Computed values

Within PET-MAD corrected by r2SCAN, by classical dynamics, YCu₃S₃ (space group R3̄) (element: Cu, temperature: 600, vacancies: 4) is found to have a log10 of Cu's tracer diffusion coefficient (or its upper limit) at 600 K with 4% of its sites empty, in dynamics under a potential corrected by DFT of -6.72 cm²/s and a log10 of Cu's ionic conductivity (or its upper limit) at 600 K with 4% of its sites empty, in dynamics under a potential corrected by DFT of -1.68 S/cm.